## RbCuC2 (space group P42/mmc)
LDA results
remark: doubtful: it relaxed to a cell whose proportions differ from the given one's by over 8%
hole eff. mass (directional harmonic avg.): 0.893 m_e
polycrystalline shear modulus in the Voigt-Reuss-Hill approximation: 18.11 GPa
isotropic Young's modulus in the Voigt–Reuss–Hill (VRH) scheme: 47.54 GPa
C11: 221.1 GPa
C12: 11.72 GPa

## chalcopyrite copper aluminum disulfide (space group I-42d), +6.75% shear strain between [100] and [001]
sX-LDA results
calculated energy band gap: 3.07 eV
measured: unstrained CuAlS2 (chalcopyrite, I-42d): band gap 3.49 eV

## Zr3S (space group P6322)
LDA results
remark: doubtful: it includes the strain energy of another functional's geometry
heat of formation: -0.86 eV per atom

## In2F3 (space group C2/m)
HSE06 results
calculated direct gap Eg,dir: 2.656 eV
median ħω of optical transitions: 5.158 eV

## BeHg6Te7 (space group R3)
WC results
calculated energy band gap: 0.00 eV

## FrCrS2 (space group R-3m), spins tetrahedral
BLYP+U results
highest spin magnetic moment among all atomic sites: 3.306 Bohr magnetons

## TiAgPtAl (space group I-4m2)
PBEsol results
wavenumber of the lowest-lying optical phonon at the Brillouin zone centre (negative if imaginary): 90.10 1/cm

## Fe6IrSi (space group R-3m)
HSE12 results
total magnetic moment per atom: 2.40 Bohr magnetons per atom

## ZrNbC2 (space group P4/mmm)
LDA+SOC results
near-Fermi-level density of states (DOS, window half-width ≈ 0.2 eV): 0.321 states/eV per atom
average vF: 6.596 10⁵ m/s

## ordered Si0.125Ge0.875 (space group P-4m2), -1.5% uniaxial strain along [001]
MACE-MPA-0 (machine-learned potential) results
elastic strain energy: 1.297 meV atom⁻¹
uniaxial stress (+ tensile, − compressive): -1.191 GPa

## SrNiTeO6 (space group P312)
PBEsol results
remark: doubtful
average high-frequency dielectric constant: 5.581
mean long-wavelength refractive index: 2.362

## LaCdPS (space group R-3m)
vdW-DF results
heat of formation: -1.32 eV per atom

## C16H11N3 (space group P-1), at 3 GPa
LDA results
me*: 3.99 m_e

## BaCdPF (space group P4/nmm)
SevenNet-0 (machine-learned potential) results
remark: without LO-TO splitting
highest-frequency Γ mode without LO–TO splitting: 281 1/cm

## YNi2 (space group Fd-3m)
optPBE-vdW results
remark: without LO-TO splitting
highest-frequency Γ mode without LO–TO splitting: 245 1/cm

## ordered Hg0.4Mg0.6Se (space group R3m)
r2SCAN results
cell volume per atom: 27.6 Å^3/atom

## C12Cl8N4S2 (space group C2/m), at 1 GPa
HSE06+D3 results
cell volume per atom: 16.3 Å^3/atom

## Ru2Si (space group Fm-3m)
HSE06 results
near-Fermi-level density of states (DOS, window half-width ≈ 0.2 eV): 0.800 states/eV per atom
average vF: 6.602 10⁵ m/s

## Ba2BiNbO6 (space group C2/m)
PBEsol results
me*: 0.48 m_e

## Ti6CrOsRu4 (space group Immm)
HSE06 results
near-Fermi-level density of states (DOS, window half-width ≈ 0.4 eV): 0.306 states/eV per atom
degree of spin polarisation around EF: -54.14 %
highest spin magnetic moment among all atomic sites: 3.060 Bohr magnetons

## Sc5BiSe4 (space group Immm)
PBEsol results
cell volume per atom: 20.9 Å^3/atom

## W2Pt4Ni3 (space group C2/m), -2.4% uniaxial strain along [100]
r2SCAN results
cell volume per atom: 13.6 Å^3/atom

## NbTa8 (space group I4/mmm)
r2SCAN results
near-Fermi-level density of states (DOS, window half-width ≈ 0.2 eV): 1.331 states/eV per atom

## Sr3GeH2 (space group Cmcm)
r2SCAN results
me*: 0.25 m_e

## SrCd2Au2Al2 (space group R-3m)
optB88-vdW results
near-Fermi-level density of states (DOS, window half-width ≈ 0.2 eV): 0.414 states/eV per atom

## CS2 (carbon disulfide) (space group Cmce), at 1 GPa
r2SCAN+D3(BJ) results
remark: doubtful
hole eff. mass (directional harmonic avg.): 0.982 m_e

## CsAuHgS2 (space group Cmme)
MACE-MPA-0 (machine-learned potential) results
heat of formation: -0.54 eV per atom

## C6H17PN2O5 (space group P-1)
rVV10 results
remark: doubtful: the cell isn't fully relaxed
calculated direct gap Eg,dir: 4.668 eV

## MgZnHfO4 (space group Cm)
PBEsol results
calculated energy band gap: 3.14 eV

## ordered Cd0.5Zn0.5Se (space group P3m1), -2.4% biaxial strain in the (0001) plane
PBEsol results
elastic strain energy: 9.657 meV atom⁻¹
mean in-plane stress σ∥ (positive = tensile): -2.469 GPa

## Nb4W5 (space group P-3m1)
optB88-vdW results
near-Fermi-level density of states (DOS, window half-width ≈ 0.2 eV): 0.534 states/eV per atom

## Sm2O2Se (space group P-3m1)
PBEsol+SOC results
highest spin magnetic moment among all atomic sites: 5.018 Bohr magnetons
magnitude of the largest atomic orbital magnetic moment: 1.991 Bohr magnetons